DFT results

formula	symmetry	theory	result
C₁₄H₂₄Ag₂F₄O₄S₄	P1̄, triclinic	r²SCAN+rVV10	elastic constant C45 0.8 GPa; elastic constant C46 0.5 GPa; elastic constant C56 2.4 GPa
SrLa₂GeN₄	Cmcm, orthorhombic	r2SCAN	elastic constant C11 178 GPa; elastic constant C12 59.7 GPa; elastic constant C13 63.0 GPa; elastic constant C22 176 GPa; elastic constant C23 75.1 GPa; elastic constant C33 233 GPa
NiTiSnS₃	P2₁/m, monoclinic	r2SCAN	elastic constant C46 7.7 GPa
AgInP₂Se₆	P3̄1c, trigonal	r²SCAN+rVV10	elastic constant C11 84.6 GPa; elastic constant C12 32.5 GPa; elastic constant C13 10.3 GPa; elastic constant C33 30.8 GPa; elastic constant C44 9.4 GPa; elastic constant C15 -2.9 GPa
C₁₂H₉Cl₂N₅OZn₂	C2/c, monoclinic	r²SCAN+rVV10	elastic constant C11 21.9 GPa; elastic constant C12 12.3 GPa; elastic constant C13 19.7 GPa; elastic constant C22 48.7 GPa; elastic constant C23 11.2 GPa; elastic constant C33 98.1 GPa
Sc₄Pd₂In₅	P2/m, monoclinic	r2SCAN	elastic constant C11 131 GPa; elastic constant C12 52.6 GPa; elastic constant C13 60.7 GPa; elastic constant C22 111 GPa; elastic constant C23 53.8 GPa; elastic constant C33 144 GPa
Ca₃LaBi₃	P2₁3, cubic	r²SCAN+rVV10	elastic constant C11 86.0 GPa; elastic constant C12 20.5 GPa; elastic constant C44 21.3 GPa
Na₂ZnGeO₄	Pc, monoclinic	r2SCAN	elastic constant C44 42.5 GPa; elastic constant C55 42.2 GPa; elastic constant C66 21.9 GPa; elastic constant C15 -0.8 GPa; elastic constant C25 -1.3 GPa; elastic constant C35 1.3 GPa
TiRuRhZn	P4mm, tetragonal	r2SCAN	elastic constant C11 338 GPa; elastic constant C12 154 GPa; elastic constant C13 151 GPa; elastic constant C33 313 GPa; elastic constant C44 82.0 GPa; elastic constant C66 110 GPa
CoSb2S2O4F12	P-1	r²SCAN+U+rVV10	elastic constant C45 0.9 GPa; elastic constant C46 0.6 GPa; elastic constant C56 -4.2 GPa
SrAuGe₂	Cmcm, orthorhombic	r2SCAN	elastic constant C44 29.0 GPa; elastic constant C55 32.2 GPa; elastic constant C66 22.2 GPa
Mg5Zn	Cm	r2SCAN	elastic constant C46 -0.6 GPa
CsLuW2O8	P2/c	r2SCAN	elastic constant C11 50.1 GPa; elastic constant C12 31.9 GPa; elastic constant C13 7.4 GPa; elastic constant C22 157 GPa; elastic constant C23 41.2 GPa; elastic constant C33 111 GPa
Y₃Cu₂Ge₄	C2/m, monoclinic	r2SCAN	elastic constant C11 160 GPa; elastic constant C12 60.0 GPa; elastic constant C13 47.7 GPa; elastic constant C22 184 GPa; elastic constant C23 66.1 GPa; elastic constant C33 179 GPa
Pt₂Zn	P2/m, monoclinic	r2SCAN	elastic constant C11 342 GPa; elastic constant C12 162 GPa; elastic constant C13 161 GPa; elastic constant C22 356 GPa; elastic constant C23 157 GPa; elastic constant C33 342 GPa
Cs2Mg(SO4)2·6H2O	P21/c	r2SCAN	elastic constant C44 8.6 GPa; elastic constant C55 13.4 GPa; elastic constant C66 5.2 GPa; elastic constant C15 -5.5 GPa; elastic constant C25 1.5 GPa; elastic constant C35 -3.8 GPa